Computed values

## the reaction Ru(acac)2(CO)2* → Ru(acac)(CO)2* + acac* on Ru(0001) precovered with 12.6 Si per nm², 1.59 nm² cell, acac: acetylacetonate
harmonic transition-state theory on RPBE//rev-vdW-DF2 results
remark: the layer has a lower arrangement that the search missed; the search may have missed a lower arrangement of the layer; the path may rise further; only an estimate, as no saddle converged; may be too fast, as any rise to the separated fragments isn't counted
log10 of the reactive sticking coefficient at 300 °C: -28.4